Calculations on atomic C adsorbed on Al-terminated NiAl(100) with rev-vdW-DF2 yield a shortest C-Al distance (adsorbate C, surface Al) of 2.02 Å and a shortest C-Ni distance (adsorbate C, surface Ni) of 2.21 Å.
Calculations on CCCHCC adsorbed on Al/Ru-terminated RuAl(110) with rev-vdW-DF2 yield a shortest C-Al distance (adsorbate C, surface Al) of 1.99 Å, a shortest C-Ru distance (adsorbate C, surface Ru) of 1.99 Å, a maximum C–C bond distance in the adsorbate of 1.45 Å and a C–H bond distance in the adsorbate of 1.10 Å.
Calculations on the CCHCHCHC adsorbate on the IrAl(110) slab with mixed Al–Ir termination and a pre-existing Al adlayer of 15.6 atoms/nm² (1.02 nm² surface supercell) with rev-vdW-DF2 yield a shortest C-Al distance (adsorbate C, surface Al) of 1.95 Å, a maximum C–C bond distance in the adsorbate of 1.47 Å and a longest C-H bond length in the adsorbate of 1.10 Å.
Calculations on C2H2(ads) on Ni2Al3(10-11) with Al termination with rev-vdW-DF2 yield a shortest C-Al distance (adsorbate C, surface Al) of 1.99 Å, a C–H bond distance in the adsorbate of 1.10 Å and a length of the C–C bond in the adsorbed state of 1.50 Å.
Calculations on CHCHCHC* on Al/Cu-terminated η2-CuAl(001), Miller indices in the b < c < a setting with rev-vdW-DF2 yield a shortest C-Al distance (adsorbate C, surface Al) of 1.95 Å, a shortest C-Cu distance (adsorbate C, surface Cu) of 2.17 Å, a maximum C–C bond distance in the adsorbate of 1.44 Å and a longest C-H bond length in the adsorbate of 1.10 Å.